Calculated properties

At the DFT-PBEsol level, Zn-site Au in AlZnCa (C2/m, monoclinic) (site fraction 1/12) shows a DOS within ~0.4 eV of E$_F$ of 0.476 states/eV per atom.

According to DFT (r2SCAN), Mn substituting for Co in Ir7Co (Fm-3m) (1 in 4) has a lattice parameter a of 7.651 Å, a mean dopant-site bond length (CN = 12) of 2.723 Å and a relative change in volume per atom of 0.358 %.

At the DFT (LDA) level, Pt$_2$CoRh(10-10) surface (R-3m, rhombohedral) (7.8 Å slab) shows a magnetic moment of 0.6 Bohr magnetons per atom.

According to hybrid DFT (HSE06), a neutral Al vacancy in YAgAl2 (C2/m) (36-atom cell, from the pure elements) (remark: doubtful: it includes the strain energy of another functional's geometry) has a ΔE$_f$ of 1.8 eV.

At the DFT (LDA) level, a neutral C-on-N antisite in Sc8CN3S3 (R-3m) (60-atom cell, from the pure elements) (remark: doubtful: it includes the strain energy of another functional's geometry) shows a ΔE$_f$ of 3.0 eV.

According to PET-OMat-S (machine-learned potential), In-site Mg in InAuHf (P-6m2, hexagonal) (site fraction 1/12) has a substitution energy of -0.1 eV.

According to DFT (r2SCAN), neutral antisite P on the Ge sublattice in tetragonal germanium phosphide (32-site supercell) has a mean outward NN displacement Δr around the defect of -0.049 Å and a greatest distance moved by any host atom of 0.152 Å.

At the hybrid DFT (HSE06) level, AlCd$_2$AgS$_4$(100) surface (I-42m, tetragonal) (11.5 Å slab) shows an ionization potential (IP) of 7.0 eV.

According to r2SCAN+D3(BJ)-ATM, CdLiRbS$_2$(010) surface (C2/m, monoclinic) (8.4 Å slab) has an ionization potential (IP) of 4.8 eV.

At the WC level, NiSi$_2$P$_3$(100) surface (Imm2, orthorhombic) (5.2 Å slab) shows a DOS within ~0.2 eV of E$_F$ of 0.605 states/eV per atom.

At the OFR2 level, a neutral O interstitial defect in AlMo$_{14}$W (P4/mmm, tetragonal) (32-atom supercell, elemental reference states) (remark: doubtful: it includes the strain energy of another functional's geometry) shows a ΔE$_f$ of -1.9 eV.

When Cu3Sn (ε) is measured, the formation enthalpy is -31 kJ/mol, or -0.081 eV/atom (298 K). At the PET-MAD-S 1.6 (machine-learned potential) level, Cu3Sn (P63/mmc) shows an E$_{form}$ of 0.0 eV atom⁻¹.

According to HSE12s, In$_2$PdSc(001) surface (Cmcm, orthorhombic) (3.6 Å slab) (remark: doubtful: it includes the strain energy of another functional's geometry) has a surface formation energy of 1.4 J/m2.

At the r2SCAN+SOC level, BiTiHf(001) surface (Pnma, orthorhombic) (9.1 Å slab) (remark: doubtful: it includes the strain energy of another functional's geometry) shows a surface formation energy of 1.2 J/m2.

At the TM level, a neutral As vacancy in Sb$_3$AsTe$_3$ (C2/m, monoclinic) (42-site supercell) shows a DOS within ~0.4 eV of E$_F$ of 0.255 states/eV per atom.

According to DFT (r2SCAN), a neutral N interstitial defect in AgCo$_4$Hf (F-43m, cubic) (24-atom supercell, elemental reference states) has a ΔE$_f$ of 0.7 eV.